Simulation summary

When electron transport in pyrite-type MgSe$_{2}$ [Pa-3] is calculated with r2SCAN + spin-orbit coupling, the Seebeck coefficient S at T = 300 K and doping concentration 1e+18 cm⁻³ is -638 μV K⁻¹, the Seebeck coefficient S at T = 300 K and doping concentration 1e+19 cm⁻³ is -441 μV K⁻¹, the Seebeck coefficient S at T = 300 K and doping concentration 1e+20 cm⁻³ is -248 μV K⁻¹ and the Seebeck coefficient S at T = 300 K and doping concentration 1e+21 cm⁻³ is -88 μV K⁻¹.
When hole-type charge carriers in CuSrTeF [P4/nmm] is calculated with r2SCAN + spin-orbit coupling, the Seebeck coefficient S at T = 300 K and doping concentration 1e+18 cm⁻³ is 498 μV K⁻¹, the Seebeck coefficient S at T = 300 K and doping concentration 1e+19 cm⁻³ is 301 μV K⁻¹, the Seebeck coefficient S at T = 300 K and doping concentration 1e+20 cm⁻³ is 118 μV K⁻¹ and the Seebeck coefficient S at T = 300 K and doping concentration 1e+21 cm⁻³ is 49 μV K⁻¹.
We ran HSE06 + spin-orbit coupling on hole-type charge carriers in Ruddlesden–Popper SnCs$_{2}$I$_{2}$Cl$_{2}$ and found that its Seebeck coefficient S at T = 300 K and doping concentration 1e+18 cm⁻³ is 429 μV K⁻¹, its Seebeck coefficient S at T = 300 K and doping concentration 1e+19 cm⁻³ is 232 μV K⁻¹ and its Seebeck coefficient S at T = 300 K and doping concentration 1e+20 cm⁻³ is 56 μV K⁻¹.
We ran HSE06 + spin-orbit coupling on hole-type charge carriers in HgMg$_{2}$S$_{3}$ [Fdd2] and found that its Seebeck coefficient S at T = 300 K and doping concentration 1e+18 cm⁻³ is 611 μV K⁻¹, its Seebeck coefficient S at T = 300 K and doping concentration 1e+19 cm⁻³ is 414 μV K⁻¹, its Seebeck coefficient S at T = 300 K and doping concentration 1e+20 cm⁻³ is 225 μV K⁻¹ and its Seebeck coefficient S at T = 300 K and doping concentration 1e+21 cm⁻³ is 77 μV K⁻¹.